DFT results

| formula | space group | theory | calculated bandgap [eV] |
|---|---|---|---|
| MgZrSe3 | R-3 | r2SCAN+rVV10 | 1.30 |